Calculated properties

When B on Si's site next to Mg on Si's site in α-quartz SiO2 (space group P3221) (charge -2, spin 1/2, about C1 symmetry, nucleus: Mg with 4 O at 1.87 to 2.00 Å, part of the defect, 2.0 Å from the atom with the most spin) is calculated with hybrid DFT (HSE06) (remark: the isotropic part lacks core polarization), the isotropic part of the ²⁵Mg hyperfine tensor is 2.88 MHz and the b(²⁵Mg) = (A∥ − a)/2 is -0.27 MHz. We ran hybrid DFT (HSE06) on a N atom occupying an O lattice site (NO) in MgO (charge 0, spin 1/2, about D3d symmetry, nucleus: Mg with 5 O at 2.07 to 2.12 Å and 1 N at 2.14 Å, 2.14 Å from the atom with the most spin, mean of 6 alike) (remark: the isotropic part lacks core polarization) and found that its isotropic part of the ²⁵Mg hyperfine tensor is -0.31 MHz and its b(²⁵Mg) = (A∥ − a)/2 is -0.87 MHz.